Compound  Space group  System  Theory  Remark  Result  measured
TaNbCo4  F-43m  Hf substituting for Ta, 1 in 4  DFT (PBEsol)  doubtful  net μ_spin per cell 3.768 Bohr magnetons; maximum atom-resolved spin moment 0.254 Bohr magnetons  -
rhombohedral Sn3Mg4SiN8  R3m, no. 160  -  DFT (r2SCAN)  -  cell volume per atom 13.2 Å³/atom  -
alpha-cristobalite SiO2  -  -  hybrid DFT (HSE06)  -  theoretical bandgap energy 7.40 eV  SiO2 (α-quartz, P3121): band gap = 8.9 eV
(10-10) hexagonal YLa surface  P6_3/mmc, no. 194  6.4 Å thick film  DFT (PBEsol)  doubtful: it includes the strain energy of another functional's geometry  γ_surf 0.90 J m⁻²  -
WMoSe3Te  -  2D sheet  DFT (PBEsol)  doubtful  EA 3.48 eV  -
Li2Ga2AlSn  Cm  -  DFT (PBE)  -  electronic density of states near the Fermi level (within about 0.4 eV) 0.288 states/eV per atom  -
wurtzite MgTe  P63mc  (10-10) surface, 4.0 Å film  DFT (r2SCAN)  -  EA 2.56 eV  -
Ni2Cu3Al5  P4/mmm  -  DFT (PBE)  -  a-axis length 2.938 Å; cell parameter along the c axis 14.81 Å; theoretical density 5.752 g/cm^3; avg. NN distance rNN 2.533 Å; shortest interatomic distance 2.498 Å  -